DFT results

When Al2Ti3O9 (C2/c) is calculated with DD-RSH-CAM, the computed VBM–CBM gap is 4.95 eV. When La2BeGeO6 (C2) is calculated with HSE06, the computed VBM–CBM gap is 5.55 eV.